Zn2HgS3 (P1) by PET-MAD-S 1.6+D3(BJ) (machine-learned potential) → heat of formation -0.7 eV per atom
Al6C3N2 (R-3m), Te substituting for N, 1 in 8 by DFT-HSE06 → calculated maximum gap around the Fermi energy 0.404 eV, calculated energy gap between occupied and unoccupied states 0.000 eV
ordered Cd0.5Zn0.5S (Pmn21), (1 1 0) face, thickness t = 6.8 Å by DFT-r2SCAN → EA 3.8 eV
Sr2Pd3P3 (Immm), Ca atom occupying a Sr lattice site (Ca_Sr) (next to 6 P and 8 Pd), 25% Ca substitution by DFT-r2SCAN → electronic DOS in a window of about ±0.4 eV centered on the Fermi energy 0.333 states/eV per atom
YInGaN3, slab model of the (100) surface, slab thickness of about 11 Å, surface indexed in the ordered cell by DFT-PBEsol → EA 4.5 eV
FeMoCo16 (C2/m) by DFT-PBEsol → electronic DOS in a window of about ±0.4 eV centered on the Fermi energy 1.246 states/eV per atom, spin polarization around the Fermi energy -43.39 %, highest zone-center phonon frequency of the computed cell 284.4 1/cm, largest atomic spin magnetic moment 2.580 Bohr magnetons, excess enthalpy over a mechanical mixture of I4/mmm FeCo8 and I4/mmm MoCo8 10.71 meV/atom
TaCo2Al (Fm-3m), Hg atom occupying an Al lattice site (Hg_Al), 1 in every 8 substituted by PBEsol+DMFT → max. long-lived d moment (PM state) 0.482 Bohr magnetons, max. d-shell μ_inst 1.456 Bohr magnetons
Ba2Hf3O8 (C2/m), (1 1 0) face, thickness t = 11.4 Å by SevenNet-0 (machine-learned potential) → surface energy per unit area 0.7 J/m²